crystal	case	theory	remark	result
unsupported (100) nanosheet comprising 6 cationic layers of orthorhombic Pca21-Hf0.5Zr0.5O2	polarization along c, Hf and Zr in alternating planes, 1×2 cell, clean surfaces, 1 Be substituting for Hf and 1 O vacancy per 51 Å² cell, dopants in the central layers	r²SCAN on r²SCAN+rVV10 geometries	not checked against measurements; the doped film is only metastable; includes a rearrangement of a face	Be solution energy with wurtzite BeO as the Be source and monoclinic HfO2 as the sink 3.156 eV per Be
a free-standing (101) film of 6 cation layers cut from anatase (I41/amd) TiO2	2×1 cell, bare, doped with 1 Be for Ti and 1 O vacancy per 39 Å² cell, dopants in the middle layers	one-shot HSE06 on r²SCAN+rVV10 orbitals and geometries	not checked against measurements	solution energy (taking up wurtzite BeO and giving off rutile TiO2) 2.233 eV per Be